{"formula": "Hf3Nb2N5", "sg": "No. 166", "xc": "r2SCAN meta-GGA", "mean atomic volume [Å³ per atom]": 11.2}
{"formula": "MnSnN2", "sg": "No. 156", "xc": "rev-vdW-DF2", "lattice parameter a [Å]": 3.150, "c lattice constant [Å]": 6.852, "mass density [g/cm3]": 5.688, "⟨d_NN⟩ [Å]": 1.930, "shortest N–neighbor distance in the first coordination shell [Å]": 1.825, "distance from N to its farthest first-shell neighbor [Å]": 1.871}